ZnCrF4 (space group Cmmm); r2SCAN+U; ΔEf: -2.61 eV per atom
ErYO2(SeO4) (space group P-1); r2SCAN+rVV10; ΔEf: -2.65 eV per atom
cobalt palladium arsenide (CoPdAs) (space group P-62m); r²SCAN; logarithmic average phonon frequency ω_log in r2SCAN: 17.0 meV; r2SCAN-calculated λ × mean-squared phonon energy: 66 meV²
lithium zirconium sulfide (LiZr2S3) (space group P3_1); r²SCAN; calculated density: 4.54 g/cc; decomposition energy ΔEd (compound minus competing phases): -3 meV/atom; cohesive energy: 5.43 eV per atom; N(EF): 0.06 per eV per atom
cobalt hafnium tin oxide (Co2HfSnO6) (space group R3); r2SCAN+U+rVV10; mean atomic volume: 11.4 Å3/atom
CoPd2ZrO6 (space group P-1); r2SCAN+U; largest local moment: 0.47 Bohr magnetons; magnetisation μ0M: 0.00 T; magnetic energy difference ΔE = E_other − EFM (lowest-energy other order): -1 meV per magnetic atom
MnGeTeO6 (space group P-31c); r2SCAN+U+rVV10; computed energy gap: 2.26 eV
Mo3Ga2B4 (space group Pmmm); r²SCAN; mean atomic volume: 11.7 Å3/atom
MgAs2O6 (space group P-31m); HSE; computed energy gap: 5.34 eV
gallium ferrite (FeGaO3) (space group C2/m); r2SCAN+U; shear modulus G: 68 GPa; Young's modulus: 181 GPa
Ni(NH2SO3)2·4H2O (space group P-1); r2SCAN+rVV10; calculated density: 2.27 g/cc; decomposition energy ΔEd (compound minus competing phases): 59 meV/atom; cohesive energy: 3.87 eV per atom
calcium hafnium germanide (Ca3Hf2Ge) (space group Pc); r²SCAN; largest local moment: 0.11 Bohr magnetons; magnetisation μ0M: 0.00 T; magnitude of the spin polarisation P at the Fermi energy: 1 %; magnetic energy difference ΔE = E_other − EFM (lowest-energy other order): 135 meV per magnetic atom